DFT results

Formula & Symmetry & System & Theory & Remark & Result \\
\hline
TaCo2Al & No. 225 & manganese replacing aluminum, 1/8 substitution & HSE06 hybrid DFT & - & ΔE_sub 0.99 eV \\
Mg4Zn4TeSSe6 & Cm & - & DFT (PBEsol) & - & average electron effective mass 0.14 mₑ \\
Ba2RuZnN & P4/mmm & C substituting for N, 1 in 6 & r2SCAN meta-GGA & - & lattice parameter a 5.756 Å; unit cell dimension c 3.829 Å; ⟨d⟩ from the doped site to its 2 NNs 1.912 Å; per-atom volume change ΔV/V_0 0.843 % \\
MgCd3SSe3 & No. 8 & - & DFT (PBEsol) & without LO-TO splitting & ω_max(Γ) 314 1/cm \\
A15 niobium-germanium & - & magnesium replacing niobium, dopant: Mg, 16.7% & HSE06 hybrid DFT & - & electronic density of states near the Fermi level (within about 0.4 eV) 0.508 states/eV per atom \\
Sr2ZnNBi & P21/m & Sb substituting for Bi, 1 in 6 & r2SCAN meta-GGA & - & computed largest energy gap near the Fermi level 0.531 eV; computed highest occupied to lowest unoccupied eigenvalue gap 0.531 eV \\
Sr5Sn3 & No. 69 & neutral strontium-site vacancy (5-fold site), simulation box of 32 atoms & r2SCAN meta-GGA & - & average outward breathing displacement of the defect's nearest neighbours 0.076 Å; maximum host-atom displacement Δr_max 0.387 Å \\
RbLiZnO2 & No. 119 & cadmium replacing lithium, 1/5 substitution & SG4 & doubtful: it includes the strain energy of another functional's geometry & ΔE_sub 3.95 eV \\
MgCoF5 & C2/c & Au substituting for Mg, 1 in 8 & r²SCAN0 & not the ground state; doubtful: the run may have ended in a false, metastable or unconverged electronic or spin state & computed largest energy gap near the Fermi level 2.582 eV; computed highest occupied to lowest unoccupied eigenvalue gap 2.582 eV; net spin magnetization integrated over the cell 27 Bohr magnetons; maximum local spin moment 3.413 Bohr magnetons \\
CuBSSe & No. 24 & phosphorus replacing sulfur, 1/8 substitution & r2SCAN meta-GGA & - & lattice parameter a 5.019 Å; length of lattice vector b 5.259 Å; unit cell dimension c 9.362 Å; ⟨d⟩ from the doped site to its 2 NNs 1.956 Å; per-atom volume change ΔV/V_0 0.210 % \\
TiMnGa4 & No. 123 & vanadium replacing titanium, 1/4 substitution & r2SCAN meta-GGA & doubtful: the cells may be in different spin or electronic states, so their differences needn't come from the stated change & ΔE_sub -0.02 eV \\
BaAlSnH & No. 156 & (11-20)-oriented surface, 9.1 Å thick & HSE06 hybrid DFT & - & ionization potential 4.04 eV \\
PdPtNi2SiGe & P21/m & - & MACE-MPA-0 (machine-learned potential) & - & bulk modulus B_0 168 GPa \\
BaTiNiAs2 & No. 119 & (100)-oriented surface, 6.0 Å thick & vdW-DF-cx & - & net magnetization 0.17 μ_B/atom \\
DyCuSb2 & No. 129 & - & SevenNet-l3i5 (machine-learned potential) & - & c44 24.62 GPa; Poisson's ratio from the Hill-averaged bulk and shear moduli 0.351; polycrystalline longitudinal sound velocity 3.482 km/s; isotropic aggregate V_S 1.669 km/s; Debye temperature from elastic constants 196.8 K \\
CaPdCd & No. 62 & neutral calcium-site vacancy, simulation box of 24 atoms & OFR2 & - & electronic density of states near the Fermi level (within about 0.4 eV) 0.397 states/eV per atom \\
MgCd2Zn3Te6 & No. 25 & neutral zinc-site vacancy (site 3 of 3), simulation box of 24 atoms & r²SCAN+D4 & - & computed highest occupied to lowest unoccupied eigenvalue gap 0.000 eV \\
Ca3Ir4Sn4 & No. 217 & (001)-oriented surface, 8.0 Å thick & SG4 & - & electron work function 4.20 eV \\
Zr2ZnAl & Amm2 & (010) surface, 5.0 Å film & r2SCAN meta-GGA & - & electron work function 3.29 eV \\
ZrNb2MoN4 & P3m1 & neutral N vacancy (next to 3 Mo and 3 Nb), 32-atom cell, from the pure elements & AM05 & doubtful: it includes the strain energy of another functional's geometry & E_form 1.85 eV \\
Hf2Ni2Zn3 & No. 12 & (100)-oriented surface, 12.3 Å thick & r2SCAN meta-GGA & - & average distance from each atom to its closest neighbor 2.453 Å; separation of the film's two opposite outermost atomic planes 10.39 Å; shortest interatomic distance 2.408 Å \\
MnFeGa & I4mm & (110) surface, 3.7 Å film & PET-OMat-S (machine-learned potential) & - & surface energy per unit area 1.61 J m-2 \\
Sr8Te3SeH8 & No. 12 & - & SCAN & doubtful: it includes the strain energy of another functional's geometry & energy of mixing ΔE_mix (reference states: Sr2TeH2 and Sr2SeH2, both in space group I4/mmm) 6.495 meV per atom \\
MnGaSi & No. 139 & (101)-oriented surface, 8.7 Å thick & r2SCAN meta-GGA & doubtful & electron work function 4.30 eV \\
MoPt2-type WPt2 & - & calcium replacing platinum, dopant: Ca, 5.56% & MS-PBEl & - & electronic density of states near the Fermi level (within about 0.4 eV) 0.572 states/eV per atom \\
VMoTaO6 & P-421m & (101) surface, 8.3 Å film & WC & - & computed bandgap 0.20 eV \\
VMoPt14 & No. 123 & - & HSE06 hybrid DFT & - & electronic density of states near the Fermi level (within about 0.4 eV) 0.700 states/eV per atom; spin polarization near the Fermi level 7.87 %; maximum local spin moment 1.899 Bohr magnetons \\
Ba2HfS2Se2 & I4/mmm & (100) surface, 4.9 Å film & HSE06 hybrid DFT & - & computed E_g (direct) 2.739 eV \\
La3Rh18Ga2Si10 & No. 5 & far configuration & r2SCAN meta-GGA & - & electronic density of states near the Fermi level (within about 0.4 eV) 0.362 states/eV per atom; E_int of the pair (< 0 for attraction) 0.050 eV \\
Cs2IrCl4IBr & No. 107 & - & DFT (PBEsol) & - & electronic density of states near the Fermi level (within about 0.4 eV) 0.729 states/eV per atom; spin polarization near the Fermi level -22.45 %; maximum local spin moment 0.519 Bohr magnetons; energy of mixing ΔE_mix (reference states: Cs2IrCl4Br2 and Cs2IrCl4I2, both in space group I4/mmm) 2.849 meV per atom \\
LaNi4Ge2 & No. 140 & - & HSE06 hybrid DFT & - & electronic density of states near the Fermi level (within about 0.4 eV) 0.448 states/eV per atom \\
Ir2AgZn9 & No. 123 & aluminum replacing zinc (site 1 of 4), 1/36 substitution & PET-OMat-S (machine-learned potential) & - & ΔE_sub 0.08 eV \\